First-principles data

compound  case  functional  remark  nearest C neighbor distance of the Mg solute [Å]  nearest Al neighbor distance of the Mg solute [Å]  net atomic charge of the Mg solute (Bader) [e]  Voronoi volume of the Mg solute [Å^3]
substitutional Mg at the Cu site of the coincident-site heterointerface between Al-terminated θ-phase CuAl2(001) and a two-layer graphene stack  most stable site, one solute atom per 1.08 nm², matched at 3:20 surface cells, rotated by 15°, graphene strained by 3.5% and -0.4%  r2SCAN+rVV10  an idealized interface, with no sites tried inside the graphene  2.57  2.77  1.49  19.5